Crystal, Space group, Functional, Result
SrMgAsF, P4/nmm, HSE06, theoretical smallest direct gap 2.16 eV; theoretical Eg (with SOC) 2.08 eV
Sr2MnPd3Ge4, P-4m2, r²SCAN, μ0M 0.21 T; degree of spin polarisation at the Fermi energy 8 %